Computed values

Calculations on Al_{Si}–Al_{Si} in ZrSiO₄ (I4₁/amd) (charge -1, spin 1/2, about Cs symmetry, nucleus: Zr with 8 O at 2.11 to 2.34 Å, 2.34 Å from the atom with the most spin) with HSE (remark: this charge is never the stable one) yield a C_Q(⁹¹Zr) of -21.3 MHz, a quadrupolar asymmetry parameter η_Q of 0.04, a local spin population from Voronoi analysis of -0.011 electrons, a PAW-sphere s spin population of the atom of -0.001 electrons, an integrated p spin density inside the atomic PAW sphere of -0.001 electrons and a d-orbital spin population in the atom's PAW sphere of -0.007 electrons.
With r2SCAN on HSE06 geometries, we obtain for La on Hf's site next to interstitial H in HfZrO4 (Pc) (polar orthorhombic phase, Hf and Zr in alternate (001) planes, charge -1, spin 1/2, about C1 symmetry, nucleus: Zr with 7 O at 2.07 to 2.30 Å, with the most spin) (remark: not checked against measurements; this charge is never the stable one) a C_Q(⁹¹Zr) of 36.8 MHz.
Calculations on Ca on Zr's site next to Cl on O's site in monoclinic ZrO2 (P21/c) (charge 0, spin 1/2, on the O site with 3 Zr at a mean 2.09 Å, about C1 symmetry, nucleus: Zr with 7 O at 2.06 to 2.24 Å, 2.22 Å from the atom with the most spin) with HSE (remark: this charge is never the stable one) yield a C_Q(⁹¹Zr) of -27.7 MHz, a quadrupolar asymmetry parameter η_Q of 0.45, a local spin population from Voronoi analysis of -0.010 electrons, a PAW-sphere s spin population of the atom of -0.002 electrons and a d-orbital spin population in the atom's PAW sphere of -0.008 electrons.
Calculations on In on Hf's site next to Zr on Hf's site in monoclinic HfO2 (P21/c) (charge 0, spin 1/2, about C1 symmetry, nucleus: Zr with 7 O at 2.02 to 2.27 Å, part of the defect, 3.87 Å from the atom with the most spin) with r2SCAN on HSE06 geometries yield a C_Q(⁹¹Zr) of -27.3 MHz and a local spin population from Voronoi analysis of -0.001 electrons.